DFT results

YFeGa4 (P21/m)
functional: r2SCAN
field gradient Vzz (Y): -2.34 ×10²¹ V/m²
field gradient's asymmetry (Y): 0.74
field gradient Vzz (Fe): -3.84 ×10²¹ V/m²
field gradient's asymmetry (Fe): 0.79

Ba2FeMoO6 (barium iron molybdenum oxide) (Immm)
functional: r2SCAN+U
field gradient Vzz (Mo): -1.75 ×10²¹ V/m²
field gradient's asymmetry (Mo): 0.64
quadrupole coupling size (Mo): 0.930 MHz
highest NQR line (Mo): 0.261 MHz

Sc2Zn16Ga (R3m)
functional: r2SCAN
field gradient Vzz (Ga): -6.88 ×10²¹ V/m²
field gradient's asymmetry (Ga): 0.00
quadrupole coupling size (Ga): 28.5 MHz
highest NQR line (Ga): 14.2 MHz

Hf2MnFe (P4/mmm)
functional: r2SCAN
field gradient Vzz (Hf): -5.35 ×10²¹ V/m²
field gradient's asymmetry (Hf): 0.27
quadrupole coupling size (Hf): 436 MHz
highest NQR line (Hf): 92.7 MHz
field gradient Vzz (Mn): -0.32 ×10²¹ V/m²
field gradient's asymmetry (Mn): 0.00

Zr3Al2 (P42/mnm)
functional: r2SCAN
field gradient Vzz (Al): 1.51 ×10²¹ V/m²
field gradient's asymmetry (Al): 0.16
quadrupole coupling size (Al): 5.37 MHz
highest NQR line (Al): 1.60 MHz

TiNb3Mn8 (Cm)
functional: r2SCAN
field gradient Vzz (Ti): -1.65 ×10²¹ V/m²
field gradient's asymmetry (Ti): 0.93
quadrupole coupling size (Ti): 9.83 MHz
highest NQR line (Ti): 1.91 MHz

Ti2Co2Sn (R-3m)
functional: r2SCAN
field gradient Vzz (Ti): 1.17 ×10²¹ V/m²
field gradient's asymmetry (Ti): 0.00
quadrupole coupling size (Ti): 6.96 MHz
highest NQR line (Ti): 1.49 MHz
field gradient Vzz (Co): -0.40 ×10²¹ V/m²
field gradient's asymmetry (Co): 0.00

LaPtAuSi2 (P4/nmm)
functional: r2SCAN
field gradient Vzz (La): 3.45 ×10²¹ V/m²
field gradient's asymmetry (La): 0.00
quadrupole coupling size (La): 17.2 MHz
highest NQR line (La): 3.68 MHz

Sc2GaAl2 (Amm2)
functional: r2SCAN
field gradient Vzz (Ga): 5.87 ×10²¹ V/m²
field gradient's asymmetry (Ga): 0.38
quadrupole coupling size (Ga): 24.3 MHz
highest NQR line (Ga): 12.4 MHz

Mg2Ru5SiB2 (P4/mbm)
functional: r2SCAN
field gradient Vzz (Mg): -0.61 ×10²¹ V/m²
field gradient's asymmetry (Mg): 0.75
quadrupole coupling size (Mg): 2.95 MHz
highest NQR line (Mg): 0.814 MHz
field gradient Vzz (Si): 2.48 ×10²¹ V/m²
field gradient's asymmetry (Si): 0.00

SrZn3Sn3 (R-3m)
functional: r2SCAN
field gradient Vzz (Sr): -2.57 ×10²¹ V/m²
field gradient's asymmetry (Sr): 0.00
quadrupole coupling size (Sr): 19.0 MHz
highest NQR line (Sr): 3.16 MHz
field gradient Vzz (Zn): -2.48 ×10²¹ V/m²
field gradient's asymmetry (Zn): 0.34

Y10In3Bi3 (P-62m)
functional: r2SCAN
field gradient Vzz (In): 10.5 ×10²¹ V/m²
field gradient's asymmetry (In): 0.19
quadrupole coupling size (In): 196 MHz
highest NQR line (In): 32.5 MHz
field gradient Vzz (Bi): 22.1 ×10²¹ V/m²
field gradient's asymmetry (Bi): 0.25

Ca3VI8 (R-3m)
functional: r2SCAN+U+rVV10
field gradient Vzz (Ca): 0.63 ×10²¹ V/m²
field gradient's asymmetry (Ca): 0.04
quadrupole coupling size (Ca): 0.625 MHz
highest NQR line (Ca): 0.134 MHz
field gradient Vzz (V): -0.24 ×10²¹ V/m²
field gradient's asymmetry (V): 0.02

LaHf2Zn9 (R-3m)
functional: r2SCAN
field gradient Vzz (La): -2.66 ×10²¹ V/m²
field gradient's asymmetry (La): 0.00
quadrupole coupling size (La): 13.2 MHz
highest NQR line (La): 2.83 MHz
field gradient Vzz (Hf): 6.35 ×10²¹ V/m²
field gradient's asymmetry (Hf): 0.00

AgZnGa3 (Cmcm)
functional: r2SCAN
field gradient Vzz (Ag): 3.69 ×10²¹ V/m²
field gradient's asymmetry (Ag): 0.06
field gradient Vzz (Zn): 2.93 ×10²¹ V/m²
field gradient's asymmetry (Zn): 0.04
quadrupole coupling size (Zn): 8.65 MHz
highest NQR line (Zn): 2.59 MHz

SrNiAsH (P4/nmm)
functional: r2SCAN
field gradient Vzz (H): -0.02 ×10²¹ V/m²